TASK gives chromous oxide (CrO) (P4_2/mmc) (-1.6% (001) biaxial strain) a m_e* of 0.95 m_0.

mBJ predicts that RbKC2O2 (Cmcm) (uniaxial ε_[010] = +3%, ε_⊥ = 0) has a m_e* of 0.73 m_0.

r2SCAN+SOC gives NdBiO2Te (P21/m) a m_e* of 1.12 m_0.

r2SCAN+D3(BJ) gives Ga3AlPAs3 (P3m1) a m_e* of 0.16 m_0.

DFT-PBEsol gives BaHfN2 (P4/nmm) (remark: doubtful) a m_e* of 0.27 m_0.

TASK gives AcCuF6 (R-3m) (remark: not the ground state; doubtful) a m_e* of 1.59 m_0.

r2SCAN+D3(BJ) predicts that C3H12GaN (R3m) (under 6 GPa) (remark: doubtful) has a m_e* of 1.59 m_0.

rVV10 predicts that C11H13ClN2O (P-1) (+1.5% uniaxial strain along [100]) (remark: doubtful) has a m_e* of 5.34 m_0.

HLE16 gives Li2BaSiO4 (I-42m) a m_e* of 0.63 m_0.

DFT-r2SCAN gives C10H20MgO12 (P-1) (under 1.5 GPa) a m_e* of 1.98 m_0.

r2SCAN+D4 predicts that C2H6N10O2 (P-1) (-2% biaxial strain in the (001) plane) has a m_e* of 3.21 m_0.

DFT-PBEsol gives Cd2HgS3 (Imm2) a m_e* of 0.06 m_0.